Calculated properties

kotulskite (PdTe), (112̄0) surface, 6.2 Å thick | HSE12s (remark: doubtful) | workfunction 4.9 eV
RaAgPoF (P4/nmm), (100) surface, 4.7 Å film | HSE06 | ionization energy 4.0 eV